Simulation summary

orthorhombic Al1 As2 B2 P1 [Imm2]
functional: PBEsol
calculated minimum direct band gap: 1.116 eV